bare W(110), reaction [C5H7O2]* + Mo(C6H6)2 → [C5H7O2]Mo(C6H6)* + C6H6 at a full inhibitor layer of acetylacetone (enol) (bound by Hacac → C5H7O2* + ½ H2; 2.7 per nm²), 1.48 nm² cell, gas at 10 Pa; transition-state theory on r²SCAN+rVV10 (remark: not checked against measurements; from a constrained structure, not a true saddle; with estimated vibrations); log10 of the prefactor of the reaction from the adsorbed state in s⁻¹ (250 °C): 11.9; log10 of the rate constant of the reaction from the adsorbed state in s⁻¹ (250 °C): -6.8
TiN (100), bare, reaction WOCl4 → WOCl3* + Cl* at a full inhibitor layer of butanethiol (bound by BuSH → C4H9S* + ½ H2; 5.6 per nm²), less one molecule per cell,, 1.78 nm² periodic slab, gas held at 10 Pa; transition-state theory on r²SCAN+rVV10 (remark: not checked against measurements; other bonds change too; the adsorbed precursor is ionized, so this holds only at about one per cell; the inhibitors move aside, over an unknown barrier; the reference layer relaxed to a lower form; the top may be a constrained point on the way into the layer; with estimated vibrations); log10 of the prefactor of the reaction from the adsorbed state in s⁻¹ (400 °C): 11.2; log10 of the rate constant of the reaction from the adsorbed state in s⁻¹ (400 °C): 5.5